DFT results

α-cristobalite SiO2(101) surface with 4.9 Si-H groups per nm², reaction Si-H* + BuSH → Si-SBu* + H2 (BuSH = butanethiol), 1.63 nm² surface unit cell, gas-phase pressure of 10 Pa / transition-state theory on optB88-vdW//r2SCAN+rVV10 (remark: not checked against measurements) / base-10 logarithm of the product desorption rate constant in s⁻¹ at 250 °C 11.1